Calculated properties

At the HSE level, N on O's site with added F near the interface of amorphous SiO2 on amorphous InGaZnO4 (model 2) (3.5 Å into the amorphous InGaZnO4 from interface 1) (remark: one site in one model; includes a wider rearrangement of the stack; an unsure charge correction; not checked against measurements) shows a binding energy (positive if bound) relative to interstitial F 7.0 Å into the amorphous InGaZnO4 (Fermi level at the VBM of amorphous InGaZnO4) of 6.90 eV and a binding energy (positive if bound) relative to interstitial F 7.0 Å into the amorphous InGaZnO4 (Fermi level at mid-gap of amorphous InGaZnO4) of 4.59 eV.